r2SCAN+rVV10 gives LiCe2Br6 (space group C2/m) a formation energy per atom of -1.97 eV per atom.

r²SCAN gives BaSiF6 (space group R-3m) a formation energy per atom of -3.84 eV per atom. When it is measured, the formation enthalpy is -705.6 kcal/mol (298 K).

r2SCAN+rVV10 predicts that a random alloy of Ta₀.₇₇₈Nb₀.₂₂₂S₃ (space group #11) has a formation energy per atom of -0.97 eV per atom.

r²SCAN gives a random alloy of Zn₂MoO₄(Se₀.₇Te₀.₃O₃) (space group #4) a formation energy per atom of -1.65 eV per atom.

r²SCAN predicts that a random alloy of W₀.₂₆₇Nb₀.₇₃₃B (space group #63) has a formation energy per atom of -0.74 eV per atom.

r²SCAN gives a random alloy of GaP0.891As0.109 (space group F-43m) a formation energy per atom of -0.52 eV per atom.

r2SCAN+rVV10 gives trigonal ThP₂O₆F₂ (space group #164) a formation energy per atom of -3.10 eV per atom.

r²SCAN predicts that a random alloy of Pd₀.₇₇₈Mn₀.₂₂₂NiAs (space group #189) has a formation energy per atom of -0.32 eV per atom.

r²SCAN predicts that TaSe4 (space group P4/mcc) has a formation energy per atom of -0.55 eV per atom.

r²SCAN predicts that a random alloy of In₀.₅Y₀.₅TaO₄ (space group #13) has a formation energy per atom of -3.08 eV per atom.

r²SCAN predicts that orthorhombic Ti₃MgN₄ (space group #65) has a formation energy per atom of -1.77 eV per atom.

r²SCAN gives cubic BiAg₃O₄ (space group #218) a formation energy per atom of -0.42 eV per atom.

r²SCAN predicts that a random alloy of Y₅Ge₀.₇₅Si₂.₂₅ (space group #193) has a formation energy per atom of -0.82 eV per atom.

r²SCAN gives forsterite (Mg2SiO4) (space group Pnma) a formation energy per atom of -3.08 eV per atom. When it is measured, the formation enthalpy is -2174.4 kJ/mol, or -3.2194 eV/atom (forsterite, 298 K, assessed for consistency with phase equilibria).

r²SCAN predicts that a random alloy of CuGa₀.₅In₀.₅Se₂ (space group #122) has a formation energy per atom of -0.56 eV per atom.

r2SCAN+U gives a random alloy of LaY₀.₆₂₅Ti₀.₃₇₅O₃ (space group #62) a formation energy per atom of -3.72 eV per atom.

r2SCAN+U gives a random alloy of CaVCrO₄ (space group #14) a formation energy per atom of -2.76 eV per atom.

r²SCAN gives a random alloy of Cu₂MgSiSe₃S (space group #31) a formation energy per atom of -0.69 eV per atom.

r²SCAN predicts that a random alloy of Mo₀.₂₅Nb₁.₇₅O₅ (space group #15) has a formation energy per atom of -2.78 eV per atom.

r²SCAN predicts that a random alloy of W₀.₂₅Mo₀.₇₅O₃ (space group #14) has a formation energy per atom of -2.13 eV per atom.

r²SCAN predicts that Zr3N4 (space group Pnma) has a formation energy per atom of -1.81 eV per atom.

r²SCAN gives a random alloy of Mg₀.₇₅Y₀.₂₅B₂ (space group #191) a formation energy per atom of -0.28 eV per atom.

r2SCAN+U gives monoclinic dichromium pentafluoride (Cr₂F₅) (space group #15) a formation energy per atom of -2.89 eV per atom.

r²SCAN predicts that a random alloy of Au0.746Ag0.254 (space group Fm-3m) has a formation energy per atom of -0.04 eV per atom.

r2SCAN+rVV10 gives ZnSiP (space group Cm) a formation energy per atom of -0.17 eV per atom.

r²SCAN predicts that a random alloy of BeSe₀.₇₅₄S₀.₂₄₆ (space group #216) has a formation energy per atom of -1.00 eV per atom.

r2SCAN+rVV10 predicts that rhombohedral AlGeS (space group #166) has a formation energy per atom of -0.66 eV per atom.

r2SCAN+rVV10 gives PaPuBr5 (space group P21/m) a formation energy per atom of -1.71 eV per atom.

r²SCAN predicts that tetragonal V₄Ag₂SrO₁₂ (space group #125) has a formation energy per atom of -2.33 eV per atom.

r2SCAN+rVV10 gives a random alloy of WO₀.₅₁₃S₁.₄₈₇ (space group #160) a formation energy per atom of -1.17 eV per atom.

r2SCAN+rVV10 gives P2TeS8 (space group C2/m) a formation energy per atom of -0.06 eV per atom.

r²SCAN gives a random alloy of CuSc₀.₆₃₃Al₀.₃₆₇O₂ (space group #166) a formation energy per atom of -2.44 eV per atom.